{"compound": "G-phase MnAl12", "system": "Ag at the Mn position, sublattice concentration 1/4", "method": "mBEEF", "density of states within about 0.4 eV of the Fermi energy [states/eV per atom]": 0.301}
{"compound": "Fe5Ag4Ni", "space_group": "#47", "method": "EAM (force field)", "compression modulus [GPa]": 120}
{"compound": "AlB2-type BaGa2", "space_group": "#191", "method": "TM", "density of states within about 0.2 eV of the Fermi energy [states/eV per atom]": 0.645, "average Fermi velocity [10⁵ m/s]": 3.185}
{"compound": "MnP-type PdSi", "space_group": "#62", "system": "Cu at the Pd position, sublattice concentration 1/16", "method": "DFT-HSE06", "density of states within about 0.4 eV of the Fermi energy [states/eV per atom]": 0.231}
{"compound": "(010) Cs2PbSn2Te4 surface", "space_group": "#12", "system": "t_film = 8.8 Å", "method": "HSE03", "electron affinity (EA) [eV]": 3.39}
{"compound": "MoRu4Al3", "space_group": "#139", "method": "DFT-r2SCAN", "calculated electronic band gap [eV]": 0.00}
{"compound": "body-centered cubic Ta", "system": "substitutional Co dopant, sublattice concentration 1/32", "method": "DFT-HSE06", "remark": "doubtful", "density of states within about 0.4 eV of the Fermi energy [states/eV per atom]": 0.951}
{"compound": "Sn2Ge3Se2Te3", "space_group": "R3m", "system": "(11-20) surface, 4.2 Å film", "method": "DFT-PBEsol", "electron affinity (EA) [eV]": 3.95}
{"compound": "SrIrPdGa2", "space_group": "#129", "method": "DFT-r2SCAN", "lattice parameter a [Å]": 4.374, "c [Å]": 10.16, "calculated density [g/cc]": 8.983, "mean nearest-neighbour (NN) spacing [Å]": 2.677, "smallest interatomic separation [Å]": 2.486}
{"compound": "(001) Mg3MoN3 surface", "space_group": "#63", "system": "t_film = 4.4 Å", "method": "DFT-PBEsol", "remark": "doubtful: the gap is so narrow that the bands may be crossed or inverted", "calculated smallest valence-to-conduction band gap at the same k-point [eV]": 0.214}
{"compound": "PtSn2", "space_group": "P21/c", "system": "(100) surface, 12.1 Å film", "method": "DFT-HSE06", "density of states within about 0.2 eV of the Fermi energy [states/eV per atom]": 0.390}
{"compound": "Ba2LaTaO6", "space_group": "R-3", "system": "Mg substituting for Ba, 25% Mg", "method": "DFT-HSE06", "calculated widest gap in the density of states around E_F [eV]": 5.125, "calculated HOMO-LUMO gap [eV]": 5.125}
{"compound": "Sb2STe2", "space_group": "Cm", "system": "Se substituting for S (3-fold site), 1 in 6", "method": "DFT (LDA)", "calculated HOMO-LUMO gap [eV]": 0.061}
{"compound": "InGaAsSb", "space_group": "P2221", "method": "DFT-HSE06", "calculated HOMO-LUMO gap [eV]": 0.159}
{"compound": "CaCu4In8", "space_group": "#12", "system": "neutral missing Cu atom, supercell of 26 atoms", "method": "DFT-HSE06", "density of states within about 0.4 eV of the Fermi energy [states/eV per atom]": 0.292}
{"compound": "hcp In", "space_group": "P63/mmc", "method": "vdW-DF-cx", "density of states within about 0.4 eV of the Fermi energy [states/eV per atom]": 0.469}